Calculated properties

ordered Hf$_{0.5}$Ti$_{1.5}$As (No. 107) by r²SCAN -> 5d-projected local density of states at the Fermi level per eV per hafnium atom 0.35, 3d-projected local density of states at the Fermi level per eV per titanium atom 0.79, 4s-projected local density of states at the Fermi level per eV per arsenic atom 0.004, 4p-projected local density of states at the Fermi level per eV per arsenic atom 0.048
La2CuAgAs2O2 (P-4m2) by r²SCAN -> 2p-projected local density of states at the Fermi level per eV per oxygen atom 0.057